{"compound": "SnNiMn", "space_group": "F4̄3m, #216", "system": "(110) facet, slab thickness = 4.1 Å", "method": "DFT-HSE06", "remark": "doubtful: it includes the strain energy of another functional's geometry", "surface energy [J m-2]": 1.21}
{"compound": "Al₃Ga₅P₃As₅", "space_group": "P3m1, #156", "system": "Si at the Ga position (site 1 of 5), 1 of 15 replaced", "method": "DFT (LDA)", "remark": "doubtful", "net spin magnetization integrated over the cell [Bohr magnetons]": 0.000, "maximum local spin moment [Bohr magnetons]": 0.000}
{"compound": "YRh2Sn", "space_group": "I4/mmm", "system": "Ga substituting for Sn, 1 in 8", "method": "LDA (VWN)", "DOS near EF (about ±0.4 eV) [states/eV per atom]": 0.442}
{"compound": "Bi₂Ba₂O₂Te₃", "space_group": "C2/m, #12", "system": "neutral Ba vacancy, calculated in a cell of 27 atoms", "method": "DFT-r2SCAN", "average displacement of first-nearest-neighbor atoms away from the defect site [angstrom]": 0.284, "largest atomic shift in the host crystal [angstrom]": 0.323}
{"compound": "cubic dititanium carbide", "system": "neutral C interstitial, 24-atom supercell, Ti-rich conditions", "method": "DFT-PBEsol", "defect formation enthalpy ΔHf [eV]": 0.21}
{"compound": "Pd₃CaSi₂", "space_group": "Imm2, #44", "system": "Y at the Ca position (site 2 of 2), 1 of 6 replaced", "method": "HSE12s", "DOS near EF (about ±0.4 eV) [states/eV per atom]": 0.309}
{"compound": "Zr4NbC4", "system": "(001) film, about 9 Å thick (on the ordered crystal's own axes), with Ge for the outermost C", "method": "DFT-r2SCAN", "vacuum work function [eV]": 4.49}
{"compound": "Cd₃TeSe₂", "space_group": "C2, #5", "method": "DFT-r2SCAN", "remark": "doubtful: it includes the strain energy of another functional's geometry", "formation energy referenced to the P3121 phases of CdTe and CdSe [meV atom⁻¹]": 12.50}
{"compound": "Ti2N2S", "space_group": "Cmc21", "method": "GW (G₀W₀@PBEsol)", "calculated VBM–CBM gap [eV]": 2.68}
{"compound": "Mg2ScCu9", "space_group": "C2/m", "method": "DFT-r2SCAN", "DOS near EF (about ±0.4 eV) [states/eV per atom]": 0.458}
{"compound": "Pt₈Ge", "space_group": "I4/mmm, #139", "system": "(100) facet, slab thickness = 12.4 Å", "method": "SCAN+rVV10", "DOS near EF (about ±0.2 eV) [states/eV per atom]": 0.916}
{"compound": "Al2B4AsP3Sb2", "space_group": "Cm", "method": "PET-OMAD-S (machine-learned potential)", "formation energy from the elements [eV per atom]": 0.01}
{"compound": "ZnMg₂S₂Se", "space_group": "Cmc2₁, #36", "method": "vdW-DF-cx", "remark": "doubtful: it includes the strain energy of another functional's geometry", "formation energy from the elements [eV per atom]": -1.22}
{"compound": "Rh₆VTa", "space_group": "P4/mmm, #123", "system": "neutral H interstitial, calculated in a cell of 32 atoms", "method": "DFT-HSE06", "DOS near EF (about ±0.4 eV) [states/eV per atom]": 0.384}
{"compound": "SrScCuTe3", "space_group": "Cmcm", "system": "(110) surface, 8.0 Å film", "method": "DFT-r2SCAN", "ionization energy [eV]": 4.69}
{"compound": "AlAg", "space_group": "Fd3̄m, #227", "system": "(001) facet, slab thickness = 8.0 Å", "method": "DFT-PBEsol", "vacuum work function [eV]": 4.41}
{"compound": "Sn₆CuAu₅", "space_group": "P3̄1m, #162", "system": "(101̄0) facet, slab thickness = 12.9 Å", "method": "DFT-HSE06", "remark": "doubtful: it includes the strain energy of another functional's geometry", "surface energy [J m-2]": 0.68}
{"compound": "TaLaN₂O", "space_group": "Pbcm, #57", "method": "TM", "mh* (harmonic average over directions) [m_0]": 2.777}
{"compound": "A15 PdV₃", "space_group": "Pm3̄n, #223", "system": "Mo at the vanadium position, 16.7% Mo substitution", "method": "r²SCAN-L", "DOS near EF (about ±0.4 eV) [states/eV per atom]": 1.307}
{"compound": "AuPdCa₂", "system": "thin (010)-oriented layer, roughly 9 angstroms thick, using the ordered phase's crystallographic axes, outermost gold atoms replaced by platinum", "method": "DFT-HSE06", "calculated VBM–CBM gap [eV]": 0.00}
{"compound": "SrCa2Cu9", "space_group": "C2/m", "system": "(100) surface, 8.4 Å film", "method": "optB88-vdW", "vacuum work function [eV]": 2.92}
{"compound": "NiCo₇SiGe₃", "space_group": "Pm, #6", "system": "Al at the Ge position (site 3 of 3), 1 of 6 replaced", "method": "MACE-MPA-0 (machine-learned potential)", "substitutional energy [eV]": -0.40}
{"compound": "RuNb₂", "space_group": "P3̄m1, #164", "system": "(101̄0) facet, slab thickness = 11.7 Å", "method": "DFT-HSE06", "calculated VBM–CBM gap [eV]": 0.00}
{"compound": "phi-Al₁₀Mn₃", "system": "As at the Al position (12-fold site), 1 of 20 replaced", "method": "DFT-HSE06", "remark": "doubtful", "substitutional energy [eV]": 0.34}
{"compound": "MoZr₂HfN₄", "space_group": "P3m1, #156", "system": "neutral Hf vacancy, calculated in a cell of 32 atoms", "method": "DFT-HSE06", "DOS near EF (about ±0.4 eV) [states/eV per atom]": 0.325}
{"compound": "ZnAg₂SiO₄", "space_group": "Pc, #7", "system": "In at the Zn position, 1 of 4 replaced", "method": "DFT-HSE06", "calculated largest eigenvalue gap in the neighborhood of the Fermi level [eV]": 1.815, "calculated highest occupied to lowest unoccupied eigenvalue gap [eV]": 0.000}
{"compound": "Ga₆NP₃As₂", "space_group": "Pm, #6", "method": "PET-MAD-S 1.6 (machine-learned potential)", "formation energy from the elements [eV per atom]": -0.38}
{"compound": "SrPd2Au4", "space_group": "I4/mmm", "method": "r²SCAN+SOC", "calculated VBM–CBM gap [eV]": 0.00}
{"compound": "Be2Zn3Se5", "space_group": "R3m", "system": "(11-20) surface, 5.8 Å film", "method": "vdW-DF2", "calculated VBM–CBM gap [eV]": 2.10}
{"compound": "Mo₂VS₄", "space_group": "P1̄, #2", "method": "TM", "DOS near EF (about ±0.4 eV) [states/eV per atom]": 0.449, "maximum local spin moment [Bohr magnetons]": 1.703}
{"compound": "Ga₂Rh₂Ge", "space_group": "P3̄m1, #164", "system": "neutral H interstitial, calculated in a cell of 30 atoms", "method": "DFT-r2SCAN", "largest atomic shift in the host crystal [angstrom]": 0.223}
{"compound": "La3Al4Si6", "space_group": "P-3m1", "method": "r²SCAN-L", "DOS near EF (about ±0.4 eV) [states/eV per atom]": 0.351}